Q: What does r2SCAN give for Ti$_{2}$PtZn$_{2}$ (I4/mmm)?
A: The wavelength (dip in reflectance) is 460 nm and the reflectance (dip in reflectance) is 45 %.

Task: estimate the r2SCAN+rVV10 result for Mg7SBr12 (R-3).
Answer: nearest neighbours (Mg–Br) 2.61 Å and nearest neighbours (Mg–S) 2.65 Å

Q: What does r2SCAN give for FeRh$_{2}$Ir (I4/mmm)?
A: The mean Bader charge (Fe) is 0.79 e, the mean Bader charge (Rh) is -0.18 e and the mean Bader charge (Ir) is -0.42 e.

Q: What does HSE06 give for IrPSeS$_{3}$ (C2/m)?
A: The calculated band gap is 2.35 eV.

Q: What does r2SCAN give for Ti$_{3}$MoNi (Cmcm)?
A: The states at the Fermi level is 0.82 per eV per atom.

Task: estimate the r2SCAN result for SrIrGa$_{2}$ (Cmcm).
Answer: mean Bader charge (Sr) 1.37 e, mean Bader charge (Ir) -1.58 e and mean Bader charge (Ga) 0.10 e

Q: What does r2SCAN give for Ca3Pt4Si4 (Immm)?
A: The electrons per atom (filled shells, Pt 5d) is 9.1, the band centre from the Fermi level (filled shells, Pt 5d) is -4.06 eV, the electrons per atom (filled shells, Si 3p) is 3.2 and the band centre from the Fermi level (filled shells, Si 3p) is -3.61 eV.

Q: What does r2SCAN give for Y4Cu2Ga5 (P2/m)?
A: The colour CIELAB (L*) is 78, the colour CIELAB (a*) is 1, the colour CIELAB (b*) is 2 and the colour CIELAB (C*) is 3.